Sn3TlLi6 [No. 11]
functional: r2SCAN, from the Fermi surface
average plasma frequency ω_p: 3.36 eV

PtLuSi2 [No. 63]
functional: r2SCAN, from the Fermi surface
average plasma frequency ω_p: 4.73 eV

HfTi2C [C2/m]
functional: r2SCAN, from the Fermi surface
average plasma frequency ω_p: 2.13 eV

Ba2Ta3O9 [P-3m1]
functional: r2SCAN, from the Fermi surface
average plasma frequency ω_p: 3.39 eV

Ni4AlGe3 [R3]
functional: r2SCAN, from the Fermi surface
average plasma frequency ω_p: 3.00 eV

AlTi2Si3 [No. 38]
functional: r2SCAN, from the Fermi surface
average plasma frequency ω_p: 3.29 eV

Ti4C3S [No. 194]
functional: r2SCAN, from the Fermi surface
average plasma frequency ω_p: 2.07 eV

Hg2Tl5Te5 [No. 12]
functional: r2SCAN+rVV10, from the Fermi surface
average plasma frequency ω_p: 2.23 eV

HfSe [P-6m2]
functional: r2SCAN+rVV10, from the Fermi surface
average plasma frequency ω_p: 0.96 eV

CrB-type ScSi [No. 63]
functional: r2SCAN, from the Fermi surface
average plasma frequency ω_p: 4.05 eV

MoPd3 [R-3m]
functional: r2SCAN, from the Fermi surface
average plasma frequency ω_p: 6.57 eV

TiZr2N [No. 71]
functional: r2SCAN, from the Fermi surface
average plasma frequency ω_p: 3.52 eV

A15 NiV3
functional: r2SCAN, from the Fermi surface
average plasma frequency ω_p: 2.52 eV

Mo2B3 [No. 63]
functional: r2SCAN, from the Fermi surface
average plasma frequency ω_p: 5.68 eV

NaMgAl3 [I-4m2]
functional: r2SCAN, from the Fermi surface
average plasma frequency ω_p: 5.27 eV

In4IrCa [No. 51]
functional: r2SCAN, from the Fermi surface
average plasma frequency ω_p: 3.54 eV

V3C [No. 20]
functional: r2SCAN, from the Fermi surface
average plasma frequency ω_p: 2.77 eV

GaRhSc2 [No. 123]
functional: r2SCAN, from the Fermi surface
average plasma frequency ω_p: 4.64 eV

Cs2HgAsBr6 [Fm-3m]
functional: r2SCAN+rVV10, from the Fermi surface
average plasma frequency ω_p: 2.74 eV

Cr2LaSi2C [No. 123]
functional: r2SCAN, from the Fermi surface
average plasma frequency ω_p: 2.13 eV

Sc2YSb [No. 63]
functional: r2SCAN, from the Fermi surface
average plasma frequency ω_p: 1.04 eV

413 MAX phase Ti4AlN3
functional: r2SCAN, from the Fermi surface
average plasma frequency ω_p: 1.70 eV

Bi2Ti3 [No. 166]
functional: r2SCAN, from the Fermi surface
average plasma frequency ω_p: 1.91 eV

Sn3Tl2Au [No. 8]
functional: r2SCAN, from the Fermi surface
average plasma frequency ω_p: 4.46 eV

OsCa4N4 [No. 2]
functional: r2SCAN, from the Fermi surface
average plasma frequency ω_p: 0.36 eV

Sr4Rh3C5 [C2/m]
functional: r2SCAN, from the Fermi surface
average plasma frequency ω_p: 2.01 eV

Ti3MoAl2 [P-3m1]
functional: r2SCAN, from the Fermi surface
average plasma frequency ω_p: 1.62 eV

Ga3CoSc [No. 62]
functional: r2SCAN, from the Fermi surface
average plasma frequency ω_p: 3.12 eV

half-Heusler PdMgSb [No. 216]
functional: r2SCAN, from the Fermi surface
average plasma frequency ω_p: 6.33 eV